DFT results

A neutral missing Sr atom in SrScCuTe3 (P21/m, No. 11) (24-atom cell, from the pure elements) was studied in r²SCAN, where its formation energy equals 4.41 eV.
Within r²SCAN, a neutral missing Ge atom (site 1 of 5) in SnGe11 (C222, No. 21) (24-atom cell, Sn-rich) is found to have a formation energy of 2.66 eV.
Within r²SCAN, a neutral P vacancy (site 1 of 3) in Y6P5As (C2/m) (36-atom cell, from the pure elements) is found to have a formation energy of 3.60 eV.
Within PET-OMAD-S (machine-learned potential), a neutral missing Pt atom (12-fold site) in YPt3P (Pm, No. 6) (30-atom cell, from the pure elements) is found to have a formation energy of 1.64 eV.
A neutral Te-on-Zn antisite in CdZnSeTe (I212121) (32-atom cell, from the pure elements) was studied in HSE (remark: doubtful: it includes the strain energy of another functional's geometry), where its formation energy equals 3.18 eV.
Within r²SCAN, a neutral missing La atom (next to 2 As and 4 Se) in La8As3Se5 (R-3m, No. 166) (32-atom cell, from the pure elements) (remark: doubtful) is found to have a formation energy of 2.84 eV.
Within r²SCAN, a neutral P interstitial in Mo2P3 (P-6m2, No. 187) (35-atom cell, P-rich) is found to have a formation energy of 4.85 eV.
Within HSE, neutral H in an interstitial position in ordered Cd0.5Zn0.5S0.25Se0.75 (P3m1, No. 156) (32-atom cell, from the pure elements) (remark: doubtful: it includes the strain energy of another functional's geometry) is found to have a formation energy of 2.57 eV.